Simulation summary

r2SCAN+rVV10 gives α-strontium phosphate a total magnetic moment per atom of 0.00 μB per atom. r2SCAN+rVV10 predicts that CuVCl3 in P-6c2 has a total magnetic moment per atom of 0.00 μB per atom.